Simulation summary

At the DFT-PBEsol level, Tl2CdGeO4 [I-4] shows a formation enthalpy of -1.2 eV per atom.

At the SevenNet-0 (machine-learned potential) level, Zr2Nb4FeAs2 [Amm2] shows a Hill shear modulus of 32.13 GPa, an isotropic Young's modulus in the Voigt–Reuss–Hill (VRH) scheme of 89.78 GPa, a ν_H of 0.397, a longitudinal wave speed c_L in a polycrystal of 4.878 km/s, an aggregate shear-wave velocity V_S of 2.017 km/s and a Debye temperature from elastic constants of 260.5 K.

At the HSE12 level, C20H8N2S4 [P2_1] shows a calculated band gap of 2.5 eV.

At the DFT-PBEsol level, Hf6MnAsP [P-6] ((10-10)-layered antiferromagnetic order) (remark: doubtful) shows a magnetic moment per atom of 0.0 Bohr magnetons per atom.

According to DFT-PBEsol, Cd5Al2 [C2/c] has a formation enthalpy of 0.1 eV per atom.

According to rSCAN, Cu has a calculated band gap of 0.0 eV. Measurements on it find a band gap of 0 eV (a metal, no gap).

At the DFT-r2SCAN level, Sn [Cmcm] (+3% biaxial strain in the (001) plane) shows a distance from tin to the furthest atom in its first coordination sphere of 2.911 Å and a perpendicular strain ε_⊥ along the (001) normal of -1.760 %.

According to r²SCAN+rVV10, C10HgMn2O10 [P-1] has a calculated band gap of 3.1 eV.